Calculated properties

monoclinic FeCaBaN2 (C2/m) by r²SCAN → 11 component of the elastic stiffness tensor in Voigt notation 126 GPa, 12 component of the elastic stiffness tensor in Voigt notation 33.2 GPa, 13 component of the elastic stiffness tensor in Voigt notation 26.7 GPa, 22 component of the elastic stiffness tensor in Voigt notation 111 GPa, 23 component of the elastic stiffness tensor in Voigt notation 51.9 GPa, 33 component of the elastic stiffness tensor in Voigt notation 71.3 GPa
NiPt2Se6 (C2/m) by r2SCAN+rVV10 → absorption cross section per unit volume of a small sphere in water from 400 to 700 nm 13 μm²/μm³, absorption cross section per unit volume of a small sphere in water from 700 to 1350 nm 3.6 μm²/μm³
Pt7InBi2P2 (I4/mmm) by r²SCAN → absorption cross section per unit volume of a small sphere in water from 400 to 700 nm 13 μm²/μm³, absorption cross section per unit volume of a small sphere in water from 700 to 1350 nm 3.7 μm²/μm³
triclinic PdNaH2F8 (P-1) by HSE06 → theoretical band-gap energy 1.61 eV
LaRhSb (I41md) by r2SCAN+rVV10 → Bader partial charge averaged over La sites 1.58 e, Bader partial charge averaged over Rh sites -1.00 e, Bader partial charge averaged over Sb sites -0.59 e
AcCdPO (P4/nmm) by r²SCAN → electron DOS mass m_de 0.37 m0, 300 K effective density of conduction-band states N_C 5.7e+18 cm⁻³, spacing of the two lowest CBs 0.10 eV, effective mass of holes 0.52 m0, m_h* (DOS) 1.6 m0, N_v at room temperature 5e+19 cm⁻³
monoclinic C8H16N2O6 (P21/c) by r2SCAN + spin-orbit coupling → valence-band spin-splitting energy 0.00 meV, linear-in-k valence-band spin-splitting parameter 0.00 eV Å, magnitude of the conduction-band spin splitting 0.00 meV, linear spin-splitting coefficient of the conduction band 0.00 eV Å
monoclinic Mg3Cu2Si4O14 (C2/c) by r2SCAN shifted to the HSE06 gap → n_∞ 1.88, high-frequency dielectric constant 3.53, 589 nm refractive index 2.02, Δn(λ → ∞) 0.137, birefringence Δn at 589 nm 0.186, threshold energy for direct absorption of 1 per micrometer 2.22 eV
LuScO3 (P63cm) by r²SCAN → Pugh ratio (K/G) 2.19, compressional wave velocity 6.26 km/s, shear wave velocity 3.34 km/s, Debye velocity 3.73 km/s, θ_Debye 473 K, minimum lattice thermal conductivity κ_min 1.3 W/mK
orthorhombic Pt6Pd5Zr (Immm) by r²SCAN → Bader partial charge averaged over Zr sites 1.93 e, Bader partial charge averaged over Pd sites 0.02 e, Bader partial charge averaged over Pt sites -0.34 e
CuGaRhS4 (P4122) by r²SCAN → EFG V_zz (Cu) 0.45 ×10²¹ V/m², Cu quadrupolar asymmetry parameter η_Q 0.46, absolute value of the nuclear quadrupole coupling constant of copper 2.40 MHz, highest pure quadrupole resonance frequency of copper 1.24 MHz, EFG V_zz (Ga) -1.39 ×10²¹ V/m², Ga quadrupolar asymmetry parameter η_Q 0.75
triclinic C11H11ClN2O6S (P-1) by r2SCAN+rVV10 → shortest H–N distance 1.02 Å, shortest C–H distance 1.08 Å, shortest C–N distance 1.35 Å, C–C nearest-neighbor distance 1.37 Å, shortest O–Cl distance 1.44 Å, shortest O–S distance 1.44 Å